Simulation summary

crystal	space group	case	theory	result
Cu2AuAl	F-43m	on the lattice of Cu2AuSn	PBEsol	average nearest-neighbor distance 2.733 Å; Al-site bond length averaged over the 8 nearest neighbours 2.733 Å
YAl2InN4	P2/m	-	HSE06	calculated band gap 2.63 eV
rhombohedral YAl3O6	R3, No. 146	-	LDA	average volume per atom 9.3 Å³ per atom
monoclinic Ge3TiO8	C2/m, No. 12	constrained to the Ge3SiO8 lattice	LDA+U	me* 1.30 m₀